Simulation summary

Compound	System	Theory	Remark	Result
reaction Ti(N(CH3)2)2* + H* → Ti(N(CH3)2)* + HN(CH3)2* on Al-terminated γ-TiAl(110)	-	r2SCAN+rVV10//rev-vdW-DF2	the same calculation in rev-vdW-DF2 missed its lab check; the energy of spin polarization is rev-vdW-DF2's; the saddle is only one stage's, and another may be higher; DFT didn't follow the whole path; the slab's lower magnetic state isn't used	ΔE‡ from the separately adsorbed reactants 1.83 eV
an O vacancy near the interface of amorphous Al2O3 on amorphous InGaZn4O7	0.2 Å into the amorphous InGaZn4O7 from interface 2, total charge +2, reaction: H in the O vacancy + H on a nearby anion → the vacancy + H2	HSE06 hybrid DFT	one path at one site in one model; not checked against measurements	forward reaction barrier 0.83 eV; Ea,rev 0.88 eV; reaction energy (negative = exothermic) -0.05 eV
melt-quenched amorphous InGaZnO4 (quench rate 270 K/ps)	O atom (bonded to 1 In and 3 Zn; 3.21 Å from the defect) at an O vacancy holding one H (charge -1; as H on metal; the missing O was bonded to 2 In and 1 Ga; nearest metals Zn at 1.7 Å, In at 2.0 Å, In at 2.5 Å, Zn at 3.0 Å and Ga at 3.5 Å)	r2SCAN meta-GGA	not checked against measurements; a learned potential made the glass; it may ionize in a larger cell; metals trap two of the electrons, and in HSE06 such forms are almost never as stable as charge +1; without the cell's charged background, about 0.2 eV higher per unit of positive charge; with the core hole its sign may differ	initial-state ΔBE(O 1s) vs. the O mean in the defect-free film -0.32 eV; O 1s BE shift (initial state only, same atom, defective minus pristine) -0.27 eV
shorted SrRuO3(001)/BaTiO3(001)/SrRuO3(001) MFM stack (tetragonal P4mm ferroelectric, SrO electrode termination)	ferroelectric thickness 17 cation layers, TiO2 terminal planes, -2.2% strain along both in-plane axes, cubic perovskite SrRuO3 contacts strained to match the film, ideally abrupt interfaces, one domain	r2SCAN+rVV10	not checked against measurements; a band edge is near the Fermi level in r2SCAN+rVV10, so carriers may spill into the film	Pz(E = 0) of the mid-film structure 36.3 μC/cm²